Calculated properties

1. antipolar orthorhombic (Pbca) HfO2 with Lu on 6.25% of the cation sites and compensating vacancies on 1.56% of the O sites, clamped to the polar phase's (111) plane at 0% biaxial strain, in its own lowest orientation, one quasi-random Hf30Lu2O63 cell: r2SCAN+rVV10 (remark: not checked against measurements) shortest edge of the pseudocubic cell 5.008 Å, middle edge of the pseudocubic cell 5.076 Å, longest edge of the pseudocubic cell 5.228 Å